Computed values

When Co_Al at the Σ5 (210)[001] STGB in L1₂ Al₃Sc (area per solute atom of 1.12 nm²) is calculated with r2SCAN (remark: not checked against measurements), the ΔE_seg for the lowest-energy segregation site, bulk Al₃Sc substitutional reference (negative = attractive) is -0.93 eV.